At the r2SCAN+rVV10 level, a sheet of Ga6Te3SeS2 (remark: doubtful) shows an electron affinity χ of 3.73 eV. According to PBEsol+D3(BJ), a nanosheet of Al3Se2S has an ionization energy of 5.87 eV. As measured, ZnS (phase not stated) has an electron affinity of 3.9 eV (300 K). At the PBE+D3 level, a 15R-ZnS(11-20) slab (7.6-Å-thick slab) shows an electron affinity χ of 3.26 eV. At the r2SCAN+D3(BJ) level, a neutral selenium vacancy defect (next to 3 Ta) in tantalum tin selenide TaSnSe4 [No. 164] (24 atoms/cell) shows an electronic DOS in a window of about ±0.4 eV centered on the Fermi energy of 0.232 states/eV per atom. According to GGA-PBE, the (101) surface of Ir2Cu [I4/mcm] (3.5 Å film) (remark: doubtful: it includes the strain energy of another functional's geometry) has a surface energy of 1.28 J/m². At the GGA-PBE level, the (0 1 0) face of hafnium zirconium oxide HfZrO4 [No. 7] (10.6-Å-thick slab) shows a surface energy of 1.08 J/m². According to GGA-PBE, the (11-20) surface of Si2GeSn [P3m1] (8.2 Å film, hydrogen-capped) has a nucleus-to-nucleus film thickness excluding hydrogen atoms of 6.495 Å and a shortest distance between non-H atoms of 2.375 Å. At the DFT-LDA level, a neutral tungsten vacancy defect in W-Al compound WAl5 [No. 182] (tungsten-rich, 48 atoms/cell) (remark: doubtful) shows an E_f of 2.71 eV. At the r2SCAN+D3(BJ)-ATM level, a sheet of GaTeCl [Pnnm] (3 layers) shows an average electron effective mass of 0.32 m_0. At the GGA-PBE level, the (11-20) face of zinc tin nitride ZnSnN2 [No. 160] (8.5-Å-thick slab) shows a mean nearest-neighbour (NN) spacing of 2.008 Å, a film thickness measured between the outermost atomic centers of 6.954 Å and a smallest interatomic separation of 1.937 Å. At the DFT-LDA level, NbMoO4 [P1] (remark: doubtful) shows an electronic DOS in a window of about ±0.4 eV centered on the Fermi energy of 0.305 states/eV per atom. At the GGA-PBEsol level, the (0 1 0) face of Ta-W-Mo compound Ta2WMo2 [No. 69] (9.1-Å-thick slab) shows an electronic DOS in a window of about ±0.2 eV centered on the Fermi energy of 0.785 states/eV per atom. According to MACE-MPA-0 (machine-learned potential), the (001) surface of MnSe [Fm-3m] (7.9 Å film) (remark: not the ground state) has a surface energy of 0.24 J/m². When FeNi3 (Pm-3m) is measured, the ordered moment is 2.97 μB (Cu3Au type (L1_2), for Fe, 298 K, neutron diffraction and magnetization). At the RPBE level, L12 FeNi3 shows an electronic DOS in a window of about ±0.4 eV centered on the Fermi energy of 0.795 states/eV per atom, a spin polarization near the Fermi level of -60.32 % and a maximum local spin moment of 2.994 μ_B. Experiment gives BN (cubic, F-43m) an electron affinity of -0.3 eV. According to HSE, a nanosheet of BN [No. 187] (2-layer slab) (remark: doubtful) has an electron affinity χ of 0.97 eV. At the PBE0@PBE level, GeSiO4 [No. 31] shows a calculated bandgap of 5.62 eV.